Computed values

According to DFT (r2SCAN), PdPtAuIn (Pmmm) has a D(EF) with spin-orbit interaction of 0.17 per eV per atom.
At the r2SCAN+rVV10 level, triclinic C14H13AgBF4N5 (P-1, No. 2) shows a shortest C–H distance of 1.08 Å, a shortest C–N distance of 1.16 Å, a shortest C–C distance of 1.38 Å, a shortest B–F distance of 1.40 Å and a shortest Ag–N distance of 2.13 Å.